DFT results

r²SCAN+rVV10 with HSE06 band edges run on Ag(001) on SiO2(110) (rutile structure) finished: electron Schottky barrier = 3.20 eV; vs lab value: Ag on SiO2 (amorphous): Schottky barrier for electrons = 4.07 eV (film, SiO2 electron affinity taken as 0.9 eV, C-V)
r2SCAN run on Si(001)/TiSi(101) heterointerface with S atoms occupying Si sites, 1.69×10¹⁴ cm⁻² (remark: a nearly equal site gives another shift; a lone dopant may differ; an idealized interface; this method failed its lab check) finished: Schottky barrier height for electrons, φBn = 0.44 eV, Schottky barrier height for holes = 0.34 eV
r²SCAN with hybrid band edges run on amorphous Ti0.9Sc0.1O1.95 on Ge (remark: a learned potential made the glass; this method failed its lab check) finished: CBO (Ti₀.₉Sc₀.₁O₁.₉₅ relative to Ge) = 1.274 eV, VBO (barrier for holes) = 2.876 eV
r²SCAN with HSE06 band edges run on HfAl₃/AlGaN₂ (0001̄) metal-semiconductor junction (remark: this method failed its lab check) finished: electron Schottky barrier = 1.75 eV, hole Schottky barrier = 2.44 eV